Simulation summary

- SiO2(101) (α-cristobalite, 4.9 single silanols/nm²), band of the O-H stretch of OH bonded to Hf (the lower in wavenumber of 2 such; one mode per cell) at the reacting site after the step Hf-O-H* + Ti(OMe)4 → Hf-O-Ti(OMe)3* + MeOH (earlier: HfCl4 binds at O-H and loses Cl as HCl, then H2O replaces the grafted group's Cl with OH, releasing HCl (three times)), computational cell 1.6 nm² in area: rev-vdW-DF2 (remark: the product may have lower forms) avg. bond length (stretching bonds) 0.973 angstrom
- clean (2 × 1) Si(001) surface, band of the Ge-O stretch of OH bonded to Ge (one mode per cell) at the reacting site after the step H2O(g) → OH* + H* (at neighbouring atoms of two dimers in one row (bare Ge and bare Ge)), computational cell 2.4 nm² in area: rev-vdW-DF2 (remark: the product may have lower forms) avg. bond length (stretching bonds) 1.826 angstrom